DyRh2B2C [I4/mmm] by r2SCAN => absorption cross section per particle volume (C_abs/V) for a small sphere immersed in water, 400 to 700 nm 16 μm²/μm³, absorption cross section per particle volume (C_abs/V) for a small sphere immersed in water, 700 to 1350 nm 6.6 μm²/μm³
trigonal La2RhZn6 [P-3m1] by r2SCAN => absorption cross section per particle volume (C_abs/V) for a small sphere immersed in water, 400 to 700 nm 17 μm²/μm³, absorption cross section per particle volume (C_abs/V) for a small sphere immersed in water, 700 to 1350 nm 4.4 μm²/μm³
tetragonal PtCu15Au4 [P4/mmm] by r2SCAN => absorption cross section per particle volume (C_abs/V) for a small sphere immersed in water, 400 to 700 nm 25 μm²/μm³, absorption cross section per particle volume (C_abs/V) for a small sphere immersed in water, 700 to 1350 nm 2.5 μm²/μm³
monoclinic Pd3Cu4Au2 [C2/m] by r2SCAN => absorption cross section per particle volume (C_abs/V) for a small sphere immersed in water, 400 to 700 nm 21 μm²/μm³, absorption cross section per particle volume (C_abs/V) for a small sphere immersed in water, 700 to 1350 nm 4.7 μm²/μm³
tetragonal PtSi [I4/mcm] by r2SCAN => absorption cross section per particle volume (C_abs/V) for a small sphere immersed in water, 400 to 700 nm 6.2 μm²/μm³, absorption cross section per particle volume (C_abs/V) for a small sphere immersed in water, 700 to 1350 nm 11 μm²/μm³
tetragonal LaAg4Zn8 [I4/mmm] by r2SCAN => absorption cross section per particle volume (C_abs/V) for a small sphere immersed in water, 400 to 700 nm 22 μm²/μm³, absorption cross section per particle volume (C_abs/V) for a small sphere immersed in water, 700 to 1350 nm 3.0 μm²/μm³
La4RuAg [F-43m] by r2SCAN => absorption cross section per particle volume (C_abs/V) for a small sphere immersed in water, 400 to 700 nm 16 μm²/μm³, absorption cross section per particle volume (C_abs/V) for a small sphere immersed in water, 700 to 1350 nm 4.1 μm²/μm³
hexagonal Sc4InSiC2 [P-6m2] by r2SCAN => absorption cross section per particle volume (C_abs/V) for a small sphere immersed in water, 400 to 700 nm 21 μm²/μm³, absorption cross section per particle volume (C_abs/V) for a small sphere immersed in water, 700 to 1350 nm 5.2 μm²/μm³
monoclinic Pt2PdIn [P21/m] by r2SCAN => absorption cross section per particle volume (C_abs/V) for a small sphere immersed in water, 400 to 700 nm 18 μm²/μm³, absorption cross section per particle volume (C_abs/V) for a small sphere immersed in water, 700 to 1350 nm 4.4 μm²/μm³
monoclinic Ba3Mg4Ag2 [C2/m] by r2SCAN => absorption cross section per particle volume (C_abs/V) for a small sphere immersed in water, 400 to 700 nm 35 μm²/μm³, absorption cross section per particle volume (C_abs/V) for a small sphere immersed in water, 700 to 1350 nm 6.0 μm²/μm³
tetragonal SrLa2Ag3 [P4/mmm] by r2SCAN => absorption cross section per particle volume (C_abs/V) for a small sphere immersed in water, 400 to 700 nm 30 μm²/μm³, absorption cross section per particle volume (C_abs/V) for a small sphere immersed in water, 700 to 1350 nm 8.6 μm²/μm³
cubic Lu3TlN [Pm-3m] by r2SCAN => absorption cross section per particle volume (C_abs/V) for a small sphere immersed in water, 400 to 700 nm 13 μm²/μm³, absorption cross section per particle volume (C_abs/V) for a small sphere immersed in water, 700 to 1350 nm 1.9 μm²/μm³